DFT results

Calculations on Al$_{7}$Y$_{12}$As [#140] with r2SCAN meta-GGA yield a number of 4p electrons per arsenic atom in filled states of 3.9 and a normalized first moment of the occupied As 4p projected density of states about E$_{F}$ of -3.22 eV.

Calculations on LaPd4Cu2Al [R-3m] with r2SCAN meta-GGA yield a number of 3d electrons per copper atom in filled states of 9.8, a normalized first moment of the occupied Cu 3d projected density of states about E$_{F}$ of -2.57 eV, a number of 3p electrons per aluminum atom in filled states of 2.2 and a normalized first moment of the occupied Al 3p projected density of states about E$_{F}$ of -4.13 eV.

With r2SCAN meta-GGA, we obtain for Ni$_{5}$AgTe$_{8}$ [#216] a number of 4d electrons per silver atom in filled states of 9.8, a normalized first moment of the occupied Ag 4d projected density of states about E$_{F}$ of -5.32 eV, a number of 3d electrons per nickel atom in filled states of 8.8, a normalized first moment of the occupied Ni 3d projected density of states about E$_{F}$ of -2.37 eV, a number of 5s electrons per tellurium atom in filled states of 1.9 and a normalized first moment of the occupied Te 5s projected density of states about E$_{F}$ of -11.95 eV.

With r2SCAN+rVV10, we obtain for C21H16NOP [P-1] a number of 2p electrons per carbon atom in filled states of 2.8, a normalized first moment of the occupied C 2p projected density of states about the VBM of -4.91 eV, a number of 1s electrons per hydrogen atom in filled states of 0.7, a normalized first moment of the occupied H 1s projected density of states about the VBM of -6.06 eV, a number of 3p electrons per phosphorus atom in filled states of 2.8 and a normalized first moment of the occupied P 3p projected density of states about the VBM of -2.81 eV.

With r2SCAN meta-GGA, we obtain for Sn$_{3}$Ir$_{9}$Y$_{3}$Si$_{2}$ [#189] a number of 5p electrons per tin atom in filled states of 2.7, a normalized first moment of the occupied Sn 5p projected density of states about E$_{F}$ of -4.26 eV, a number of 3p electrons per silicon atom in filled states of 2.7 and a normalized first moment of the occupied Si 3p projected density of states about E$_{F}$ of -4.98 eV.

With r2SCAN+U, we obtain for VMnP$_{2}$O$_{7}$ [#5] a number of 3d electrons per manganese atom in filled states of 5.2, a normalized first moment of the occupied Mn 3d projected density of states about the VBM of -4.10 eV, a number of 3d electrons per vanadium atom in filled states of 3.4, a normalized first moment of the occupied V 3d projected density of states about the VBM of -0.80 eV, a number of 3p electrons per phosphorus atom in filled states of 0.9 and a normalized first moment of the occupied P 3p projected density of states about the VBM of -8.13 eV.

Calculations on In$_{3}$CuSc$_{8}$ [#186] with r2SCAN meta-GGA yield a number of 3d electrons per scandium atom in filled states of 1.8, a normalized first moment of the occupied Sc 3d projected density of states about E$_{F}$ of -1.39 eV, a number of 3d electrons per copper atom in filled states of 9.6, a normalized first moment of the occupied Cu 3d projected density of states about E$_{F}$ of -3.49 eV, a number of 5s electrons per indium atom in filled states of 1.3 and a normalized first moment of the occupied In 5s projected density of states about E$_{F}$ of -6.01 eV.

With r2SCAN meta-GGA, we obtain for Ga$_{4}$Zn$_{5}$Ag$_{2}$ [#12] a number of 4d electrons per silver atom in filled states of 9.8, a normalized first moment of the occupied Ag 4d projected density of states about E$_{F}$ of -5.29 eV, a number of 3d electrons per zinc atom in filled states of 10, a normalized first moment of the occupied Zn 3d projected density of states about E$_{F}$ of -7.81 eV, a number of 4s electrons per gallium atom in filled states of 1.4 and a normalized first moment of the occupied Ga 4s projected density of states about E$_{F}$ of -6.13 eV.

Calculations on MgNbRu2 [P4/mmm] with r2SCAN meta-GGA yield a number of 4d electrons per niobium atom in filled states of 4.0, a normalized first moment of the occupied Nb 4d projected density of states about E$_{F}$ of -2.97 eV, a number of 4d electrons per ruthenium atom in filled states of 7.6 and a normalized first moment of the occupied Ru 4d projected density of states about E$_{F}$ of -2.13 eV.

With r2SCAN+U+rVV10, we obtain for Mo$_{2}$NCl$_{8}$ [#13] a number of 4d electrons per molybdenum atom in filled states of 3.9, a normalized first moment of the occupied Mo 4d projected density of states about the VBM of -3.80 eV, a number of 2p electrons per nitrogen atom in filled states of 3.5, a normalized first moment of the occupied N 2p projected density of states about the VBM of -3.34 eV, a number of 3p electrons per chlorine atom in filled states of 5.3 and a normalized first moment of the occupied Cl 3p projected density of states about the VBM of -2.33 eV.

Calculations on LaPd2Ga2 [P4/nmm] with r2SCAN meta-GGA yield a number of 4s electrons per gallium atom in filled states of 1.2, a normalized first moment of the occupied Ga 4s projected density of states about E$_{F}$ of -6.55 eV, a number of 4p electrons per gallium atom in filled states of 2.1 and a normalized first moment of the occupied Ga 4p projected density of states about E$_{F}$ of -2.65 eV.

Calculations on Zr4AsN2S [P-6m2] with r2SCAN meta-GGA yield a number of 4d electrons per zirconium atom in filled states of 2.8, a normalized first moment of the occupied Zr 4d projected density of states about E$_{F}$ of -3.49 eV, a number of 4s electrons per arsenic atom in filled states of 1.5, a normalized first moment of the occupied As 4s projected density of states about E$_{F}$ of -11.54 eV, a number of 4p electrons per arsenic atom in filled states of 3.7 and a normalized first moment of the occupied As 4p projected density of states about E$_{F}$ of -3.42 eV.